Computed values

r2SCAN predicts that tetragonal Ag2ZnIn7 (No. 139) has a hyperbolic window width ΔE of 0.00 eV, a CIE 1976 a,b chroma of 1, a perceptual lightness L* of 93, a CIELAB a* of 0.00, a CIELAB yellow-blue coordinate b* of -1 and a minimum principal-axis plasma energy ħω_p,min of 5.17 eV.